Computed values

Q: What does r2SCAN give for TiFeCoAl [F-43m]?
A: The G-modulus is 149 GPa and the Young's modulus E is 361 GPa.